theta-Al2O3, diffusion of interstitial Mg, path: the lowest for long-range travel along one line, charge +2
functional: DFT-PBEsol
remark: a rival form or path lies close; not checked against measurements
ΔP_min, lowest principal value of the transition-state elastic dipole tensor less the orientational average of the ground-state one (P > 0 for expansion): -2.6 eV
second-largest eigenvalue of the migration dipole tensor P_sad − ⟨P_gs⟩, ground state averaged over its orientations, positive sign for dilation: 2.8 eV
largest principal value of the saddle-point elastic dipole tensor relative to the orientationally averaged ground-state dipole tensor (positive for lattice expansion): 5.5 eV

β-Si3N4 in P63/m, Cr migration by the interstitial mechanism, path: the lowest for long-range travel along one line, charge +1
functional: DFT-HSE06
remark: the supercell may bias an open shell's anisotropy; not checked against measurements
ΔP_min, lowest principal value of the transition-state elastic dipole tensor less the orientational average of the ground-state one (P > 0 for expansion): -0.5 eV
second-largest eigenvalue of the migration dipole tensor P_sad − ⟨P_gs⟩, ground state averaged over its orientations, positive sign for dilation: 0.4 eV
largest principal value of the saddle-point elastic dipole tensor relative to the orientationally averaged ground-state dipole tensor (positive for lattice expansion): 0.4 eV